[DFT-r2SCAN] ReNa5O6 (#12): rms displacement along one axis at 298 K (Na) = 0.118 Å, rms displacement along one axis at 298 K (Re) = 0.066 Å, rms displacement along one axis at 298 K (O) = 0.084 Å
[DFT-r2SCAN] Sc2OSe2 (C2/m): highest phonon frequency = 692 cm-1, highest longitudinal phonon frequency at gamma = 692 cm-1, mean phonon frequency = 229 cm-1, Debye temperature of the mean phonon frequency = 439 K, widest phonon gap = 58 cm-1, zero point energy = 42.6 meV/atom